{"formula": "hexagonal ruthenium (Ru)", "sg": "P63/mmc, #194", "case": "Si randomly substituted for Ru, 12.0 defects per 100 lattice sites", "xc": "LDA on PBEsol geometries", "density of states at the Fermi level [states/(eV atom)]": 0.84}
{"formula": "amorphous Cu65C35", "case": "melt-quenched", "xc": "LDA on PBEsol geometries", "remark": "some light atoms bonded to each other; not fully relaxed; a learned potential made the glass", "density of states at the Fermi level [states/(eV atom)]": 0.21}
{"formula": "cubic zirconium nitride (ZrN)", "sg": "Fm-3m, #225", "case": "N lattice sites left vacant at random, defect-to-lattice-site ratio 5.8:100, corresponding to 12% of the nitrogen positions", "xc": "r2SCAN on PBEsol geometries", "density of states at the Fermi level [states/(eV atom)]": 0.34}
{"formula": "hexagonal molybdenum phosphide (MoP)", "sg": "P-6m2, #187", "case": "unsupported 1.12-nm-thick nanosheet with (10-10) faces, made, asymmetric slab of 8 atomic layers, ordered F adlayer (9.7 atoms/nm²) on the P-terminated top surface", "xc": "PBEsol + non-self-consistent spin-orbit coupling on rescaled r2SCAN geometries", "Fermi-level DOS normalized per conductor atom [states/(eV atom)]": 0.536}